Simulation summary

Sc diffusion along the (10-11)[1-210] symmetric tilt grain boundary in hcp Ru by r2SCAN (remark: this method missed its lab check) => segregation energy from the energetically most favorable site in bulk ruthenium (negative if exothermic) -0.47 eV
Ti diffusion along the coincidence-site-lattice interface between Ru(0001) and N-terminated TiN(111), 16:13 supercell match, relative rotation 13.9°, with the strain (0.3% and 0.3%) applied to TiN by r2SCAN (remark: this method missed its lab check; an idealized interface) => segregation energy from the energetically most favorable site in bulk ruthenium (negative if exothermic) -2.17 eV